## Ca15Ge8SiO32 in P1
r2SCAN meta-GGA results
modulus of elasticity in shear: 45 GPa
elastic modulus: 116 GPa

## Bi$_{4}$Te$_{3}$S$_{3}$ in R3m, no. 160
HSE06+D3 results
magnetization M: 0.00 μ_B/atom